DFT results

Within PBEsol on rescaled r2SCAN geometries, Cl trapped at a vacancy of Ti in Ti2CN (I41/amd) (Cl next to 5 Ti and 4 C and 5 N, host C displaced off the lattice sites, including the vacancy's formation, Cl taken from Cl2 gas, removed Ti referred to the pure element) (remark: not checked against measurements) is found to have an energy of solution ΔE_sol (ZPE not included) of 6.23 eV and a ZPE-corrected solution energy (ZPE from r2SCAN) of 6.28 eV.